DFT results

crystal & space group & theory & result \\
\hline
PdAg9Au2 & P4/mmm & r2SCAN & nearest-neighbour Ag–Ag distance 2.86 Å; Pd–Ag nearest-neighbor distance 2.86 Å; Ag–Au nearest-neighbor distance 2.90 Å \\
Ti4Zn2O & Fd-3m, no. 227 & r2SCAN & reflectivity (450 nm) 55 %; reflectivity (550 nm) 54 %; reflectivity (633 nm) 52 %; reflectivity (650 nm) 52 % \\
SrCaCdAsP & Cmc21, no. 36 & HSE06 & theoretical smallest direct band-gap energy Eg,dir 1.60 eV; theoretical Eg (with SOC) 1.53 eV \\
CsPaAs2 & R-3m, no. 166 & r2SCAN+rVV10 & electron effective mass 9.20 m_e \\